According to HSE06 hybrid DFT, Ge substituting for Ga in Sc2GaAl2N5 [R-3m] (1 in 4) has a substitution energy of 2.08 eV.
According to HSE06+D3, Hf<sub>2</sub>Pt<sub>2</sub>S<sub>3</sub>Se<sub>5</sub> [Cm, #8] has a lattice constant a of 12.09 Å, a lattice constant b of 7.317 Å, a lattice constant c of 6.044 Å, a density of 7.691 g/cm³, a mean distance to the nearest neighbour of 2.457 Å and a β of the conventional cell of 90.32 °.
At the r2SCAN meta-GGA level, Cu<sub>2</sub>SnBi (10-10) [P-3m1, #164] (11.0 Å film) shows a density of states within about 0.2 eV of the Fermi level of 0.301 states/eV per atom.
According to DFT (PBEsol), Ba<sub>5</sub>Al<sub>5</sub>P [P-6m2, #187] has a density of states within about 0.4 eV of the Fermi level of 0.429 states/eV per atom.
According to rev-vdW-DF2, Hg-site Ga in Ba<sub>2</sub>Hg [I4/mmm, #139] (1 in 9) has a substitution energy of 0.25 eV.
At the r2SCAN meta-GGA level, Rh3Ni [I4/mmm] (remark: doubtful) shows a lowest optical phonon at the zone centre (negative if imaginary) of 180.1 cm⁻¹.
According to PBEsol+SOC, Mn<sub>3</sub>Ir (111) [Pm-3m, #221] (6.2 Å film) (remark: doubtful: the cells may be in different spin or electronic states, so their differences needn't come from the stated change) has a largest spin moment on one atom of 1.765 μB.
At the MACE-MPA-0 (machine-learned potential) level, a neutral missing O atom (site 1 of 4) in JBW zeolite silicon(IV) oxide (36-atom cell, Si-rich) shows a formation energy of 1.99 eV.
At the r2SCAN meta-GGA level, Co<sub>3</sub>Ni<sub>7</sub> [C2/m, #12] shows a density of states within about 0.4 eV of the Fermi level of 0.983 states/eV per atom, a spin polarisation near the Fermi level of -71.63 % and a largest spin moment on one atom of 2.041 μB.
According to SOGGA, a substitutional S atom (site 1 of 2) in 4H-germanium (1 in 32) has a theoretical gap between filled and empty levels of 0.000 eV.
According to rev-vdW-DF2, a neutral missing Mo atom in TaMo<sub>2</sub>SnS<sub>8</sub> [P-6m2, #187] (36-atom cell) has a density of states within about 0.4 eV of the Fermi level of 0.294 states/eV per atom.
According to HSE06+D3(BJ), a 2D sheet of Y<sub>2</sub>OBr<sub>2</sub> [C2/m, #12] (1 layer) (remark: doubtful: this k-mesh is coarse for a metal) has an electron affinity of 3.98 eV.
According to r2SCAN meta-GGA, Ir substituting for Al in purple plague (AuAl2) [Fm-3m] (1 in 16) has a lattice constant a of 6.008 Å, a mean distance from the doped site to its 4 nearest neighbours of 2.678 Å and a change in volume per atom of -0.185 %.
At the DFT (PBEsol) level, Pd<sub>2</sub>Sn<sub>4</sub>Sb [R-3m, #166] shows a density of states within about 0.2 eV of the Fermi level of 0.504 states/eV per atom, a shear modulus (Hill average) of 18.17 GPa, a Young's modulus (Hill average) of 50.71 GPa, an elastic constant C11 of 106.3 GPa, an elastic constant C12 of 64.49 GPa and an elastic constant C13 of 70.99 GPa.
According to DFT (PBEsol), Zr<sub>2</sub>Ti<sub>2</sub>BiSb (100) [I4mm, #107] (4.0 Å film) has a surface energy of 1.67 J/m2.
According to HSE06 hybrid DFT, perovskite lanthanum lutetium oxide has an onset of strong absorption (10 per μm) of 6.814 eV, a reflectance at 589 nm of 11.89 %, a refractive index at 589 nm of 2.053, an extinction coefficient at 589 nm of 0.000, a refractive index at 193 nm of 2.615 and an extinction coefficient at 193 nm of 0.001.